Relaxed structures from a DFT study of these cases:
- the reaction MgCl2(NMe3)* + NMe3(g) → MgCl2(NMe3)2* at a top Mg atom (originally bonded to 5 O) on bare MgO(100)
- the reaction MgCl2(NMe3)2* + 2 H* (on O) → Mg vacancy holding 2 H + MgCl2(NMe3)2(g) at a top Mg atom (originally bonded to 5 O) on bare MgO(100)
- the reaction Mg* + 2 HCl(g) + 2 NMe3(g) → Mg vacancy holding 2 H + MgCl2(NMe3)2(g) at a top Mg atom (originally bonded to 5 O) on bare MgO(100)
- the etch reaction MgO(s) + 2 HCl(g) + 2 NMe3(g) → MgCl2(NMe3)2(g) + H2O(g) of bulk MgO (Fm-3m)
- a top Mg atom (originally bonded to 5 O) carrying 2 Cl and 1 NMe3 (the surface has 2 H on its O atoms) on bare MgO(100)
- a top Mg atom (originally bonded to 5 O) carrying 2 Cl and 2 NMe3 (the surface has 2 H on its O atoms) on bare MgO(100)

They can include metastable forms and reference structures, such as a clean host or a free molecule. Learned potentials proposed many of the starting structures, and made any amorphous part.

A slab (C6Cl2H20Mg48N2O48), relaxed in r2SCAN+rVV10 with the first 32 atoms held:
126
Lattice="11.8655 0 0 0 11.8655 0 0 0 25" pbc="T T F"
O 1.464 1.476 6
O 4.431 1.476 6
O 7.397 1.476 6
O 10.364 1.476 6
Mg 2.948 2.96 6.04
Mg 5.915 2.96 6.04
Mg 8.881 2.96 6.04
Mg 11.847 2.96 6.04
O 1.464 4.442 6
O 4.431 4.442 6
O 7.397 4.442 6
O 10.364 4.442 6
Mg 2.948 5.926 6.04
Mg 5.915 5.926 6.04
Mg 8.881 5.926 6.04
Mg 11.847 5.926 6.04
O 1.464 7.408 6
O 4.431 7.408 6
O 7.397 7.408 6
O 10.364 7.408 6
Mg 2.948 8.892 6.04
Mg 5.915 8.892 6.04
Mg 8.881 8.892 6.04
Mg 11.847 8.892 6.04
O 1.464 10.375 6
O 4.431 10.375 6
O 7.397 10.375 6
O 10.364 10.375 6
Mg 2.948 11.859 6.04
Mg 5.915 11.859 6.04
Mg 8.881 11.859 6.04
Mg 11.847 11.859 6.04
O 2.962 0.008 8.135
Mg 1.479 1.482 8.117
Mg 4.475 1.51 8.106
Mg 10.365 1.477 8.122
O 5.927 2.95 8.061
O 2.949 2.964 8.126
O 11.851 2.959 8.113
Mg 7.366 4.399 8.105
Mg 10.353 4.434 8.127
Mg 1.462 4.456 8.103
O 2.933 5.941 8.11
O 5.911 5.924 8.129
O 8.864 5.911 8.135
O 11.839 5.934 8.109
Mg 1.461 7.412 8.108
Mg 4.417 7.411 8.103
Mg 7.391 7.394 8.118
Mg 10.365 7.405 8.107
O 2.939 8.899 8.109
O 5.916 8.888 8.115
O 8.885 8.881 8.114
O 11.845 8.893 8.114
Mg 1.469 10.375 8.107
Mg 4.438 10.387 8.128
Mg 7.397 10.374 8.124
Mg 10.37 10.369 8.111
O 8.872 11.863 8.141
O 11.858 11.852 8.111
O 5.935 0.008 8.184
Mg 7.365 1.509 8.16
O 8.863 2.94 8.182
Mg 4.464 4.409 8.173
O 10.425 1.446 10.203
O 1.499 1.483 10.244
O 4.373 1.462 10.223
Mg 11.86 2.963 10.195
Mg 2.91 3.051 10.178
O 1.427 4.458 10.227
O 7.408 4.484 10.247
O 10.367 4.464 10.2
Mg 11.842 5.926 10.188
Mg 2.913 5.96 10.19
Mg 5.816 5.961 10.182
Mg 8.926 5.958 10.206
O 1.452 7.421 10.235
O 4.414 7.446 10.227
O 7.391 7.37 10.249
O 10.365 7.414 10.237
Mg 2.946 8.896 10.188
Mg 5.908 8.876 10.195
Mg 8.881 8.867 10.18
Mg 11.85 8.888 10.192
O 7.425 10.314 10.225
O 1.457 10.374 10.238
O 4.411 10.367 10.201
O 10.379 10.356 10.237
Mg 2.915 11.813 10.211
Mg 8.936 11.807 10.194
Mg 0.005 11.864 10.179
Mg 9.001 2.915 10.345
O 4.337 4.54 10.26
Mg 5.951 11.743 10.342
H 5.036 2.083 10.55
H 6.757 3.811 10.489
O 7.514 1.357 10.617
H 4.485 3.587 12.263
H 10.326 11.329 12.422
Mg 7.371 1.51 12.602
H 6.441 4.87 12.693
H 8.286 10.061 12.679
Cl 9.12 3.112 12.904
Cl 5.581 11.811 12.887
H 4.157 2.083 13.191
C 4.517 3.109 13.248
H 10.545 0.989 13.322
C 10.205 11.824 13.389
N 5.909 3.122 13.734
C 6.363 4.521 13.723
C 8.341 10.383 13.721
N 8.784 11.786 13.777
H 3.874 3.685 13.93
H 7.345 10.291 14.145
H 10.812 11.275 14.124
H 7.348 4.599 14.176
H 5.651 5.157 14.267
H 9.04 9.74 14.273
C 5.919 2.651 15.126
C 8.676 0.386 15.167
H 9.037 1.412 15.235
H 5.552 1.625 15.164
H 7.635 0.338 15.487
H 6.936 2.695 15.519
H 5.275 3.282 15.755
H 9.277 11.619 15.837

A slab (C6Cl2H20Mg48N2O48), relaxed in r2SCAN+rVV10 with the first 32 atoms held:
126
Lattice="11.8655 0 0 0 11.8655 0 0 0 25" pbc="T T F"
O 1.464 1.476 6
O 4.431 1.476 6
O 7.397 1.476 6
O 10.364 1.476 6
Mg 2.948 2.96 6.04
Mg 5.915 2.96 6.04
Mg 8.881 2.96 6.04
Mg 11.847 2.96 6.04
O 1.464 4.442 6
O 4.431 4.442 6
O 7.397 4.442 6
O 10.364 4.442 6
Mg 2.948 5.926 6.04
Mg 5.915 5.926 6.04
Mg 8.881 5.926 6.04
Mg 11.847 5.926 6.04
O 1.464 7.408 6
O 4.431 7.408 6
O 7.397 7.408 6
O 10.364 7.408 6
Mg 2.948 8.892 6.04
Mg 5.915 8.892 6.04
Mg 8.881 8.892 6.04
Mg 11.847 8.892 6.04
O 1.464 10.375 6
O 4.431 10.375 6
O 7.397 10.375 6
O 10.364 10.375 6
Mg 2.948 11.859 6.04
Mg 5.915 11.859 6.04
Mg 8.881 11.859 6.04
Mg 11.847 11.859 6.04
O 2.962 0.009 8.135
Mg 1.479 1.483 8.117
Mg 4.474 1.509 8.105
Mg 10.364 1.477 8.123
O 5.925 2.948 8.061
O 2.949 2.964 8.127
O 11.851 2.959 8.113
Mg 7.365 4.397 8.105
Mg 10.352 4.434 8.128
Mg 1.463 4.457 8.103
O 2.933 5.941 8.111
O 5.911 5.923 8.129
O 8.865 5.911 8.135
O 11.84 5.934 8.11
Mg 1.461 7.413 8.108
Mg 4.417 7.411 8.103
Mg 7.392 7.394 8.117
Mg 10.366 7.405 8.107
O 2.939 8.899 8.109
O 5.916 8.888 8.114
O 8.887 8.881 8.113
O 11.846 8.894 8.115
Mg 1.469 10.375 8.107
Mg 4.438 10.386 8.127
Mg 7.397 10.374 8.124
Mg 10.37 10.369 8.111
O 8.873 11.864 8.141
O 11.857 11.853 8.112
O 5.935 0.009 8.183
Mg 7.364 1.508 8.158
O 8.864 2.938 8.182
Mg 4.465 4.409 8.175
Mg 0.005 -0.001 10.179
O 10.424 1.45 10.21
O 1.5 1.484 10.244
O 4.38 1.467 10.232
Mg 11.86 2.964 10.193
Mg 2.912 3.057 10.181
O 1.426 4.46 10.226
O 7.418 4.489 10.232
O 10.369 4.462 10.204
Mg 11.843 5.927 10.188
Mg 2.915 5.959 10.191
Mg 5.822 5.962 10.18
Mg 8.927 5.958 10.206
O 1.453 7.422 10.236
O 4.416 7.445 10.227
O 7.392 7.373 10.247
O 10.366 7.415 10.237
Mg 2.947 8.897 10.187
Mg 5.909 8.877 10.195
Mg 8.881 8.868 10.179
Mg 11.851 8.89 10.193
O 7.427 10.313 10.219
O 1.458 10.375 10.239
O 4.41 10.369 10.197
O 10.38 10.358 10.239
Mg 2.916 11.814 10.21
Mg 8.935 11.805 10.194
Mg 8.996 2.917 10.345
O 4.336 4.536 10.264
Mg 5.951 11.74 10.341
H 5.05 2.105 10.511
H 6.777 3.827 10.524
O 7.512 1.353 10.618
H 5.397 4.468 12.276
H 10.372 11.413 12.422
Mg 7.344 1.482 12.602
H 8.389 10.077 12.666
H 4.029 2.578 12.751
Cl 9.018 3.169 12.913
Cl 5.616 11.729 12.881
H 6.937 4.73 13.164
H 10.534 1.085 13.313
C 5.895 4.428 13.25
C 10.233 0.043 13.385
C 8.423 10.398 13.709
C 4.395 2.666 13.774
N 5.816 3.048 13.761
N 8.813 11.818 13.77
H 5.372 5.114 13.933
H 7.428 10.27 14.125
H 10.859 11.387 14.124
H 4.273 1.701 14.258
H 3.803 3.425 14.305
H 9.143 9.781 14.264
C 6.3 3.04 15.148
C 8.685 0.407 15.161
H 9.005 1.446 15.235
H 7.345 3.349 15.171
H 7.645 0.317 15.476
H 6.204 2.036 15.562
H 5.71 3.729 15.769
H 9.305 11.659 15.83

A slab (C6Cl2H20Mg48N2O48), relaxed in r2SCAN+rVV10 with the first 32 atoms held:
126
Lattice="11.8655 0 0 0 11.8655 0 0 0 25" pbc="T T F"
O 1.464 1.476 6
O 4.431 1.476 6
O 7.397 1.476 6
O 10.364 1.476 6
Mg 2.948 2.96 6.04
Mg 5.915 2.96 6.04
Mg 8.881 2.96 6.04
Mg 11.847 2.96 6.04
O 1.464 4.442 6
O 4.431 4.442 6
O 7.397 4.442 6
O 10.364 4.442 6
Mg 2.948 5.926 6.04
Mg 5.915 5.926 6.04
Mg 8.881 5.926 6.04
Mg 11.847 5.926 6.04
O 1.464 7.408 6
O 4.431 7.408 6
O 7.397 7.408 6
O 10.364 7.408 6
Mg 2.948 8.892 6.04
Mg 5.915 8.892 6.04
Mg 8.881 8.892 6.04
Mg 11.847 8.892 6.04
O 1.464 10.375 6
O 4.431 10.375 6
O 7.397 10.375 6
O 10.364 10.375 6
Mg 2.948 11.859 6.04
Mg 5.915 11.859 6.04
Mg 8.881 11.859 6.04
Mg 11.847 11.859 6.04
O 2.954 0.01 8.134
Mg 1.468 1.469 8.123
Mg 10.36 1.457 8.102
O 5.909 2.978 8.06
O 8.883 2.969 8.129
O 11.845 2.96 8.113
Mg 1.471 4.436 8.13
Mg 4.464 4.396 8.125
Mg 7.367 4.408 8.079
Mg 10.358 4.434 8.111
O 2.96 5.914 8.144
O 5.908 5.925 8.136
O 8.866 5.913 8.133
O 11.838 5.926 8.118
Mg 1.456 7.412 8.108
Mg 4.421 7.423 8.107
Mg 7.403 7.422 8.106
Mg 10.366 7.412 8.106
O 2.935 8.886 8.106
O 5.916 8.886 8.115
O 8.888 8.876 8.112
O 11.845 8.886 8.112
Mg 1.463 10.373 8.106
Mg 4.443 10.399 8.133
Mg 7.394 10.397 8.128
Mg 10.359 10.371 8.106
O 8.896 11.846 8.107
O 11.85 11.846 8.104
O 5.9 0.02 8.172
Mg 4.478 1.515 8.173
Mg 7.356 1.505 8.198
O 2.97 2.953 8.198
O 1.409 1.446 10.222
O 10.406 1.457 10.226
Mg 8.944 2.855 10.182
Mg 11.832 2.949 10.188
O 1.429 4.456 10.21
Mg 11.835 5.919 10.193
Mg 2.862 5.991 10.215
Mg 8.936 5.962 10.183
Mg 5.906 6.064 10.157
O 1.445 7.423 10.239
O 4.418 7.435 10.236
O 7.414 7.384 10.246
O 10.369 7.405 10.236
Mg 2.953 8.903 10.176
Mg 8.879 8.898 10.191
Mg 11.84 8.892 10.19
Mg 5.906 8.955 10.206
O 7.423 10.335 10.196
O 1.448 10.36 10.228
O 4.405 10.351 10.196
O 10.374 10.358 10.234
Mg 2.921 11.801 10.193
Mg 8.895 11.823 10.199
Mg 11.834 11.845 10.174
O 7.531 1.422 10.252
Mg 2.821 2.891 10.321
H 6.822 3.68 10.343
O 10.327 4.434 10.25
O 7.378 4.475 10.251
O 4.399 4.622 10.308
Mg 5.981 0.034 10.357
O 4.273 1.379 10.614
H 4.613 4.128 11.108
H 7.734 2.225 12.437
H 6.548 4.432 12.42
H 2.26 10.583 12.405
Mg 4.502 1.498 12.579
H 1.136 0.854 12.651
Cl 3.073 3.416 12.866
Cl 5.966 11.52 12.939
H 3.751 10.263 13.33
C 6.204 4.283 13.444
C 2.745 10.675 13.38
C 7.577 2.343 13.512
H 5.203 4.69 13.567
C 1.436 0.77 13.698
N 6.21 2.845 13.747
N 2.803 0.228 13.773
H 8.316 3.031 13.947
H 7.688 1.359 13.959
H 1.409 1.767 14.131
H 6.898 4.817 14.11
H 2.143 10.106 14.105
H 0.736 0.116 14.237
C 3.256 0.296 15.168
C 5.881 2.681 15.168
H 4.249 11.719 15.248
H 5.897 1.622 15.425
H 4.888 3.092 15.36
H 3.288 1.336 15.492
H 6.607 3.209 15.804
H 2.568 11.612 15.827
